Computed values

According to GGA-PBEsol, Ge on Al's site in B2 NiAl in Pm-3m (remark: not checked against measurements) has a relaxation volume of 0.5 Å³, a slope of the formation energy with tensile biaxial strain in the (001) plane of -4 meV/% and a slope of the formation energy with tensile strain under uniaxial stress along [100] of -1 meV/%.
At the harmonic transition-state theory on rev-vdW-DF2 level, the reaction HCl* → Cl* + H* on Ru/Si-terminated CsCl-type RuSi(110) (remark: this method missed its lab check on barriers) shows a log10 of the forward rate constant in s⁻¹ (200 °C) of 12.4, a log10 of the forward rate constant in s⁻¹ (300 °C) of 12.4, a log10 of the forward rate constant in s⁻¹ (400 °C) of 12.3, a log10 of the backward rate constant in s⁻¹ (300 °C, per site at unit coverages) of 6.3 and a log10 of the reaction probability per collision from the gas (300 °C) of -0.2.
According to ωB97M-V//ωB97X-D3(BJ), gaseous Mo(NH2)2⁺ (cation of: diamidomolybdenum) has a ground-state spin multiplicity of 4.
At the r²SCAN+rVV10 level, the band of the Si-O stretch of OH bonded to Si (mixed with the motion of the slab's own bonds; bend of OH bonded to Si; the higher in wavenumber of 2 such; 3 modes per cell) at the reacting site after the step O-H* + O-MoCl4* → (O)2MoCl3* + HCl (earlier: MoCl5 binds at O-H and loses Cl as HCl) on OH-terminated amorphous SiO<sub>2</sub> (4.1 OH nm⁻²) (computational cell 1.5 nm² in area) (remark: one small patch, and a learned potential made the glass; the product may have lower forms) shows a mean length of the stretching bonds of 1.606 Å, a Cartesian force constant between the bond's two atoms (along the bond) of 30.4 eV/Å² and a share of the named motion in the band of 55 %.
According to HISS, an S vacancy near the interface of an amorphous SiO<sub>2</sub> layer on a MoS<sub>2</sub> monolayer (1.5 Å into the monolayer MoS2 from interface 2, at a site bonded to 3 Mo, Fermi level at the VBM of monolayer MoS2, against orthorhombic S8) (remark: one site in one model; the defect moves or rebonds away from this site; not converged with the cell's size; not checked against measurements) has a formation energy (charge +1) of 2.98 eV.
According to transition-state theory on HSE06-D3(BJ)//r²SCAN+rVV10, the reaction C3H7Cl2Si* + H* → C3H8 + Cl2Si* at a full inhibitor layer of trichloro(propyl)silane (bound by Si(nPr)Cl3 + H* → SiC3H7Cl2* + HCl; 2.7 per nm²) on a-Al<sub>2</sub>O<sub>3</sub> with a surface OH coverage of 7.2 per nm² (1.11 nm² of surface per supercell) (remark: r2SCAN+rVV10 missed its lab check on layers' densities and losses; a lower path may exist; one patch of a glass that a learned potential made; the saddle may be that of another motion; the slab has a lower form; with estimated vibrations) has a log10 of the rate constant of the forward reaction in s⁻¹ (250 °C) of -10.9.
According to rev-vdW-DF2, Rh(111) with adsorbed CNH<sub>2</sub> has a shortest bond from adsorbate C to surface Rh of 1.98 Å, a C-N bond length within the adsorbate of 1.35 Å and a N-H bond length within the adsorbate of 1.02 Å.
At the HISS level, H interstitial in amorphous In-Ga-Zn-O (In:Ga:Zn = 2:2:1) (168-atom model no. 6, E<sub>F</sub> = E<sub>CBM</sub>, chemical potential from ½H<sub>2</sub>) (remark: a learned potential made the glass; not checked against measurements) shows a formation energy at the most stable site (charge +1) of -0.82 eV and a formation energy at the most stable site (charge -1, counting only the hydride at -1) of 0.13 eV.
According to ωB97M(2)//PBE0-D3(BJ), the gas-phase reaction ZrF4(NHMe2) → ZrF4 + HNMe2 (remark: not checked against measurements) has a bond dissociation enthalpy at 298 K of 111.5 kJ/mol.
At the rev-vdW-DF2 with spin-orbit coupling level, a 4-layer stack of BN in Ab Ca Ac Ca stacking (stacking sequence read from the bottom up, capital letters denote anions) (remark: not checked against measurements) shows a valence band maximum relative to the vacuum above (at 0.93 of the way from Γ to K) of -6.035 eV, a share of the valence band maximum on layer 1 from the bottom of 1 %, a share of the valence band maximum on layer 2 from the bottom of 20 %, a share of the valence band maximum on layer 3 from the bottom of 44 %, a share of the valence band maximum on layer 4 from the bottom of 35 % and a conduction band minimum relative to the vacuum above (at M) of -1.765 eV.
At the r²SCAN level, nitrogen substituting for oxygen in amorphous indium zinc oxide with In:Zn = 5:1 (charge 0, with N bonded to Zn at 1.95 Å, Zn at 1.98 Å, In at 2.17 Å, In at 2.28 Å) (remark: a learned potential made the glass) shows a Bader charge of that N of -1.23 e.
According to LDA, HfO<sub>2</sub> (monoclinic, P21/c) (in-plane lattice fixed to the polar phase's (101) plane at 0% biaxial strain, most stable orientation of this phase) (remark: not checked against measurements; the monoclinic phase is strongly distorted) has an energy relative to the polar Pca21 film of 97.2 meV per formula unit.
At the transition-state theory on r²SCAN-D4//ωB97M-V level, the gas-phase reaction BH2(vinyl) → BH3 + C2H2 (remark: not checked against measurements; the saddle lies below the separated products) shows a log10 of the high-pressure rate constant in s⁻¹ (200 °C) of -7.8, a log10 of the high-pressure rate constant in s⁻¹ (300 °C) of -3.6 and a log10 of the high-pressure rate constant in s⁻¹ (400 °C) of -0.6.
According to transition-state theory on ωB97M-V//PBE0-D3(BJ), the gas-phase reaction GaMe2(iPr) → GaHMe2 + propene (remark: not checked against measurements) has a log10 of the high-pressure rate constant in s⁻¹ (200 °C) of -4.3, a log10 of the high-pressure rate constant in s⁻¹ (300 °C) of -1.3 and a log10 of the high-pressure rate constant in s⁻¹ (400 °C) of 0.8.
At the r²SCAN+rVV10 level, polar orthorhombic Hf<sub>0.5</sub>Zr<sub>0.5</sub>O<sub>2</sub> (space group 29) with cation-site Sc at 12.5% and compensating O vacancies on 3.12% of the O sublattice (no applied stress, random alloy modelled by one Hf<sub>14</sub>Zr<sub>14</sub>Sc<sub>4</sub>O<sub>62</sub> SQS, single-domain, axis convention: 1 the longest axis, 3 parallel to P on the fluorite-referenced branch) (remark: functionals disagree widely) shows a clamped-ion piezoelectric constant e33 of 0.50 C/m² and an internal-strain part of the piezoelectric constant e33 of -0.55 C/m².
According to r²SCAN, Si segregant at the N-terminated Ir(111)/TiN(111) coincidence interface (1.02 nm² of interface per solute atom, surface cell ratio 16:13, relative rotation 13.9°, residual TiN strain 0.8% / 0.8%) (remark: this method missed its lab check; an idealized interface, with no sites tried inside the TiN) has a Rice-Wang change in the work of separation per solute atom (negative if embrittling) (solute on the Ir fracture surface) of 0.07 eV and a change in the work of separation per area (solute on the Ir fracture surface) of 0.01 J/m².
According to transition-state theory on optB88-vdW//r²SCAN+rVV10, the reaction HfI4 → HfI3* + I* at a full inhibitor layer of pyridine (bound by pyridine → pyridine*; 2.5 per nm²), less one molecule per cell, on bare Ru(0001) slab (1.57 nm² periodic slab, gas held at 10 Pa) (remark: not checked against measurements; other bonds change too; the inhibitors move aside, over an unknown barrier; with estimated vibrations) has a Arrhenius activation energy of the reaction from the adsorbed state (250 °C) of 0.28 eV, a log10 of the rate constant of the reaction from the adsorbed state in s⁻¹ (250 °C) of 10.4, a log10 of the reverse rate constant in s⁻¹ (250 °C) of 11.3 and a log10 of the forward rate per site in s⁻¹, ignoring the reverse reaction (250 °C) of 3.9.
According to B2GP-PLYP-D3(BJ)//ωB97X-D3(BJ), gaseous V(OMe)4⁻ (triplet, anion of: tetramethoxovanadium) (remark: the singlet is spin-contaminated, so the true gap is probably about twice this) has an electronic energy of the singlet relative to the triplet of 0.60 eV.
According to r²SCAN+rVV10, a free-standing (001) film of 2 cation layers cut from polar orthorhombic (Pca21) Hf0.5Zr0.5O2 (polar axis c, Hf and Zr in alternate planes, with 2 H2O taken up on each face per 26 Å² cell) (remark: not checked against measurements) has an energy of the crystal that it was cut from relative to the bulk monoclinic (P21/c) phase of 39.3 meV per cation.
At the RPBE level, Y on Ni's site at the 1/2⟨110⟩ edge dislocation in Ni in Fm-3m (Burgers vector 1/2⟨110⟩, line along ⟨112⟩, glide plane (111), one defect per 8.7 Å of line) shows a distance from Y to its nearest atom (at the core) of 2.71 Å, a Löwdin charge of Y (at the core) of -0.31 e, a Hirshfeld moment of Y (at the core) of 0.16 μB, a distance of its best site from the core's centre of 2.8 Å and an excess Voronoi volume of its best site in the clean core of 4.4 %.
At the LDA level, wurtzite GaN with Sc on 16.7% of the cation sites ((0001) film at -2% biaxial strain, one quasi-random Ga40Sc8N48 cell, uniform polarization reversal through the layered hexagonal structure) (remark: the same calculation in r2SCAN+rVV10 missed its lab check; real films switch at far lower fields) shows an intrinsic coercive field from the path's steepest slope (forward) of 44.0 MV/cm and an intrinsic coercive field from the path's steepest slope (backward) of 44.9 MV/cm.
According to CCSD(T)//PBE0-D3(BJ), the gas-phase reaction CoF → Co + F (remark: a large T1 diagnostic) has a bond dissociation enthalpy at 298 K of 385.0 kJ/mol.
At the r²SCAN + a Boltzmann size-effect model level, Ni<sub>3</sub>Sn in P6<sub>3</sub>/mmc (single-crystalline, (0001) top surface, in-plane current with I ⟂ [11-20], specularity parameter p = 0 at all surfaces) (remark: not checked against measurements; its bulk resistivity comes from a calculation that missed its lab check) shows a thin-film resistivity at 295 K (5 nm thick) of 45.7 μΩ cm, a thin-film resistivity at 295 K (10 nm thick) of 31.9 μΩ cm and a thin-film resistivity at 295 K (20 nm thick) of 24.3 μΩ cm.
At the HSE06 on r²SCAN+rVV10 geometries level, rocksalt-structured GaN with substitutional Y at a cation fraction of 8.33% (fully relaxed Ga<sub>44</sub>Y<sub>4</sub>N<sub>48</sub> supercell, one special quasi-random structure) (remark: the same calculation in r2SCAN+rVV10 missed its lab check) shows an energy relative to the wurtzite phase of 811.0 meV per formula unit.